Compound	Space group	System	Functional	Remark	Result
an O vacancy with added F near the interface of amorphous SiO2 on monolayer MoS2	-	1.8 Å into the amorphous SiO2 from interface 1	HISS	one site in one model; includes a wider rearrangement of the stack; the same calculation in HSE06 missed its lab check	transition level above valence band of monolayer MoS2 (+1/0) 1.85 eV
reaction MoCp(CO)2(NO)* → MoCp(CO)2* + NO* on Mo(321) precovered with 10.8 NH per nm²	-	1.67 nm² cell	RPBE//rev-vdW-DF2	the barrier may be far too high, as the path may not begin at the reactant's lowest pose; only an estimate, as no saddle converged	energy of the transition state relative to the gas-phase reactant 2.43 eV
gaseous SiF2(OH)	-	name: difluoro(hydroxo)silicon	binary-encounter-Bethe (BEB) theory on G0W0 levels//ωB97X-D3(BJ)	not checked against measurements	electron-impact ionization rate coefficient (Maxwellian electrons, kT = 2 eV) 7.1e-17 m³/s; electron-impact ionization rate coefficient (Maxwellian electrons, kT = 3 eV) 6.6e-16 m³/s; electron-impact ionization rate coefficient (Maxwellian electrons, kT = 5 eV) 5.2e-15 m³/s; electron-impact ionization rate coefficient (Maxwellian electrons, kT = 10 eV) 3.4e-14 m³/s
RuSi	Pm-3m	Hf migration by the vacancy mechanism, on Ru's site, paired with a vacancy of Ru, rich limits set by the pure elements or spontaneous vacancies, ignoring other compounds	r2SCAN meta-GGA	this method missed its lab check; may not be converged with the cell's size; an upper bound; diffusion in real samples may be far faster	activation energy of diffusion with equilibrium vacancies (Ru-rich) 3.95 eV; activation energy of diffusion with equilibrium vacancies (Si-rich) 3.68 eV
a single V adatom on graphene	-	-	transition-state theory on r2SCAN+rVV10	this method missed its lab check on barriers	rate per path of hopping in the easiest direction (25 °C) 2.7e+09 s⁻¹; rate per path of hopping in the easiest direction (100 °C) 9.9e+09 s⁻¹; rate per path of hopping in the easiest direction (250 °C) 4.3e+10 s⁻¹
amorphous InZnO_x (In/Zn = 1/5)	-	O atom (bonded to 2 In and 2 Zn; 3.89 Å from the defect) at interstitial H (charge -1; as a hydroxyl; nearest metals Zn at 2.4 Å, Zn at 2.6 Å, Zn at 2.7 Å, Zn at 2.9 Å and Zn at 3.0 Å)	r2SCAN meta-GGA	not checked against measurements; a learned potential made the glass; it may ionize in a larger cell; metals trap two of the electrons, and in HSE06 such forms are almost never as stable as charge +1; without the cell's charged background, about 0.2 eV higher per unit of positive charge; with the core hole its sign may differ	initial-state O 1s binding-energy shift (relative to its element's mean in the defect-free film) 0.06 eV; initial-state O 1s binding-energy shift (relative to the same atom without the defect) -0.17 eV
amorphous InZnO_x (In/Zn = 1/1)	-	O atom (of a hydroxyl; neighbours Zn at 2.03 Å (which has 5 O), In at 2.27 Å (6 O), In at 2.36 Å (5 O); H at 0.984 Å; 0.98 Å from the defect) at interstitial H (charge +1; as a hydroxyl; nearest metals Zn at 2.5 Å, Zn at 2.6 Å, Zn at 2.6 Å, In at 2.6 Å and In at 2.8 Å), 1 eV broadening, energy scale calibrated to ZnO's measured peak	LAK with a full core hole on r2SCAN geometries	such values missed their lab check; a learned potential made the glass	onset of the O K-edge absorption (where the cross-section reaches 0.25 Mb) 533.26 eV; centroid of the O K-edge absorption (over 528 to 548 eV) 539.44 eV; peak energy of the O K-edge absorption (1st of 4 peaks) 534.9 eV; peak energy of the O K-edge absorption (2nd of 4 peaks) 536.6 eV; peak energy of the O K-edge absorption (3rd of 4 peaks) 539.9 eV; peak energy of the O K-edge absorption (4th of 4 peaks) 544.8 eV
Ga on As's site near the interface of Al2O3 on cation-terminated In0.5Ga0.5As(001)	-	4.7 Å into the In0.5Ga0.5As from interface 2, the lower cation-terminated (001) face of In0.5Ga0.5As against Al2O3, at a site bonded to 2 Ga + 2 In	HSE06 hybrid DFT	one site in one model; one charge is only metastable; not converged with the cell's size; this method missed its lab check	transition level above valence band of In0.5Ga0.5As (+2/+1) -0.24 eV; transition level below conduction band of In0.5Ga0.5As (+2/+1) 0.76 eV; transition level above valence band of amorphous Al2O3 (+2/+1) 1.66 eV; transition level below conduction band of amorphous Al2O3 (+2/+1) 3.77 eV; transition level above valence band of In0.5Ga0.5As (+1/0) -0.02 eV; transition level below conduction band of In0.5Ga0.5As (+1/0) 0.54 eV